Calculated properties

With PBEsol, we obtain for F2HK in R-3m an electron effective mass of 0.64 m_e.
With PBEsol, we obtain for NaO6ScTi2 in R3 (remark: doubtful) a direction-averaged hole mass m_h (harmonic mean) of 2.430 m_e.
With SCAN, we obtain for AlCo4Ni3 in P4/mmm a net spin moment of 1.07 μB/atom.
Calculations on Ga4Mn2RhRu5 in Cm with PBEsol+DMFT (remark: not the ground state) yield a highest long-lived on-site d-electron moment in the paramagnetic (PM) phase of 3.010 μB and a largest unscreened (instantaneous) d-shell local moment of 3.302 μB.